Simulation summary

| Formula | Space group | Method | Compression modulus [GPa] |
|---|---|---|---|
| Sr3Ag4Si4 | Immm, no. 71 | r2SCAN meta-GGA | 64 |